## Zr<sub>4</sub>C<sub>2</sub>As (Cmcm, #63)
r2SCAN results
bare Drude plasma energy: 2.87 eV
lowest of the three principal unscreened plasma energies: 2.17 eV
lowest-energy plasmon: 18.99 eV
percentage of solar radiation absorbed by an opaque slab: 50 %
daylight transmittance of a 10 nm film: 34 %
hyperbolic bandwidth: 0.00 eV

## CaLaIrO<sub>6</sub> (P-31c, #163)
r2SCAN results
density of electronic states at ε<sub>F</sub>: 0.49 per eV per atom

## Ce<sub>2</sub>(CN<sub>2</sub>)NCl (Cmmm, #65)
r2SCAN results
mean Bader basin volume V<sub>Bader</sub> of Ce: 19.5 Å3
mean Bader basin volume V<sub>Bader</sub> of C: 6.6 Å3
mean Bader basin volume V<sub>Bader</sub> of N: 16.0 Å3
mean Bader basin volume V<sub>Bader</sub> of Cl: 29.0 Å3

## MgNi<sub>3</sub>Zn<sub>2</sub> (P4/mmm, #123)
r2SCAN results
mean atoms-in-molecules (AIM) charge on Mg: 1.55 e
mean atoms-in-molecules (AIM) charge on Ni: -0.66 e
mean atoms-in-molecules (AIM) charge on Zn: 0.21 e